First-principles data

Compound	Symmetry	Case	experimental value	Functional	Result
Rb2Si2Se5	C2/c, No. 15	ε_biax = -3.6% in the (001) plane	-	GW (G₀W₀@PBEsol)	calculated min. direct gap 3.822 eV
As2S2Se	R3m, No. 160	under biaxial strain of +1% in the (0001) plane, other dimensions fixed	-	r2SCAN+D3(BJ)	calculated min. direct gap 0.861 eV
RbKNaSb	P-6m2	-	-	r2SCAN meta-GGA	calculated min. direct gap 0.761 eV
CaRhO6Br	P312, No. 149	ε_biax = +2.4% in the (0001) plane	-	B1WC	calculated min. direct gap 2.450 eV
C8H10N2Se6	P1, No. 1	-	-	DFT-LDA	calculated min. direct gap 0.193 eV
ZnIn2GeO6	R3	-0.8% uniaxial strain along [0001]	-	HSE06 hybrid DFT	calculated min. direct gap 3.394 eV; strain energy 0.511 meV atom⁻¹; uniaxial stress (+ tensile, − compressive) -1.473 GPa
C6H4ClNO2	P1, No. 1	under 6 GPa pressure	-	HSE06+D3(BJ)	calculated min. direct gap 4.142 eV
HfRe2S3Se2Te	Cm, No. 8	ε_biax = -1.6% in the (001) plane	-	rev-vdW-DF2	calculated min. direct gap 0.873 eV
ordered Mg0.25Zn0.75Se	P-43m, No. 215	-	-	evGW0@r2SCAN	calculated min. direct gap 3.199 eV
C16H10HgN4O2	P-1, No. 2	under 4 GPa pressure	-	rVV10	calculated min. direct gap 1.396 eV
tungsten diselenide	P-6m2, No. 187	under 2 GPa pressure	WSe2 (2H, P63/mmc) at ambient pressure: smallest direct gap = 1.71 eV (77 K, A exciton transition energy, exciton binding not added)	HSE06+D3	calculated min. direct gap 2.223 eV
C4H3IN2	P21/c, No. 14	same cell size and shape as C4H3BrN2	-	PBEsol+D3(BJ)	calculated min. direct gap 2.488 eV